DFT results

According to PBEsol, Al4In2N5As [P1] has an energy of mixing from In6N5As and Al6N5As in the P31m structure of 19.78 meV/atom.